Ir(111), with a quarter layer of O in fcc hollows (2×2), surface Ir atom (bonded to H and 9 Ir; 1.2 Å below the adsorbate-free surface's top heavy atom) beside intact adsorbed SiHMe3, coverage 0.98 per nm²; r2SCAN+rVV10 (remark: at best metastable, as a reacted form is lower); Ir–H bond length: 1.66 Å; shortest Ir–Ir bond length: 2.72 Å; max. Ir-Ir bond distance: 2.74 Å